Simulation summary

orthorhombic (Pca2_1) HfO2(001) ferroelectric capacitor with Hf-terminated HfN(111) electrodes at zero bias, film thickness 8 cation planes, misfit strain taken up by rock-salt HfN, sharp interfaces, no domain walls, P measured from cubic fluorite by r²SCAN+rVV10 (remark: not checked against measurements; the electrode is strained by up to 5.8%) → mid-film out-of-plane polarization as a fraction of the bulk value 110 %
In-Ga-Zn oxide (amorphous, 3:1:1 metal atomic ratio), O atom (bonded to 2 In, 1 Ga and 1 Zn at 1.85 to 2.21 Å), quenched sample no. 7, free of defects by LAK on r²SCAN geometries (remark: such values missed their lab check; a learned potential made the glass; the sign means little, as η is near 1) → ¹⁷O quadrupolar coupling constant C_Q 1.87 MHz
bare amorphous Al2O3, O atom (in C2H3O2; bonded to C; accepting an H bond from O) of reacted acetic acid (split into C2H3O2 (on Al) and H (on O)), coverage 0.90 per nm² by r²SCAN on r²SCAN+rVV10 geometries (remark: one small patch, and a learned potential made the glass; other products may be lower) → ground-state q_Bader(O) -1.22 e, O Bader charge (core-hole state, incl. hole charge) -0.68 e, adsorbate Bader electron gain in the core-hole state (overstates charge transfer) 0.12
p(2×2)-reconstructed Ge(100) slab (initially adsorbate-free, tilted dimers) with HF added at an areal density of 0.8 nm⁻², recoil ejection of H from the surface, 3.259 eV H recoil perpendicular to and away from the surface, site 0.14 Å below the outermost atom, 1 H–Ge surface bond, cell area 1.28 nm², 0 K, one run by r²SCAN molecular dynamics → potential energy gain after 2.29 fs 1.04 eV, potential energy gain after 5.35 fs 2.29 eV, potential energy gain after 9.99 fs 2.79 eV, potential energy gain after 16.61 fs 3.00 eV